Computed values

[DFT (PBEsol)] Nb2Mo4RhPt (Pmmm): electronic density of states near the Fermi level (within about 0.2 eV) = 1.292 states/eV per atom, G_Hill = 94.04 GPa, E_VRH = 252.0 GPa, isotropic Poisson ratio (VRH) = 0.340, longitudinal wave velocity of the polycrystalline aggregate = 5.797 km/s, polycrystalline transverse sound velocity = 2.856 km/s
[hybrid DFT (HSE06)] HfCo3Zn2 (P4/mmm) (remark: doubtful: the cell isn't fully relaxed): electronic density of states near the Fermi level (within about 0.2 eV) = 0.286 states/eV per atom, spin polarization P close to the Fermi level = 0.17 %, maximum site-projected spin moment = 2.018 μB
[DFT (PBEsol)] Nb4Pt (C2/m): electronic density of states near the Fermi level (within about 0.2 eV) = 0.810 states/eV per atom, G_Hill = 75.46 GPa, E_VRH = 202.0 GPa, isotropic Poisson ratio (VRH) = 0.338, longitudinal wave velocity of the polycrystalline aggregate = 5.255 km/s, polycrystalline transverse sound velocity = 2.598 km/s
[BEEF-vdW] Ta2W4Mo (R-3m): electronic density of states near the Fermi level (within about 0.2 eV) = 0.400 states/eV per atom
[revTPSS] LaFe2C2 (I4/mmm): electronic density of states near the Fermi level (within about 0.2 eV) = 0.703 states/eV per atom
[rVV10] TiWSeTe3 (P3m1): electronic density of states near the Fermi level (within about 0.2 eV) = 0.345 states/eV per atom
[DFT (r2SCAN)] Ag2Ni3Zn (P4/mmm): electronic density of states near the Fermi level (within about 0.2 eV) = 0.828 states/eV per atom
[DFT (PBEsol)] Ag2HfP2 (P-3m1): electronic density of states near the Fermi level (within about 0.2 eV) = 0.110 states/eV per atom, G_Hill = 52.08 GPa, E_VRH = 136.7 GPa, C11 = 193.9 GPa, C12 = 94.06 GPa, C13 = 91.64 GPa